HSE06 ΔSCF on r²SCAN+rVV10 geometries gives an In atom (bonded to 3 Cl, and to O of the surface) of intact adsorbed InCl3 on α-cristobalite SiO₂(101) surface with 4.9 single silanol groups per nm² (at a coverage of 0.61/nm²) (remark: its lab check passed, but had no case like this; its calibration, in a metal, may not carry over) an In 3d5/2 binding energy (referenced to the vacuum level of the adsorbate-free surface, calibrated to one measured line) of 451.89 eV.
r²SCAN ΔSCF on r²SCAN+rVV10 geometries gives a surface In atom (bonded to 4 O, and to Cl of the adsorbate; 1.2 Å below the adsorbate-free surface's top heavy atom) beside intact adsorbed TiCl4 on bare non-crystalline InGaZnO₄ (at a coverage of 0.86/nm²) (remark: its lab check passed, but had no case like this; one small patch, and a learned potential made the glass; its calibration, in a metal, may not carry over) an In 3d5/2 binding energy (referenced to the vacuum level of the adsorbate-free surface, calibrated to one measured line) of 450.73 eV.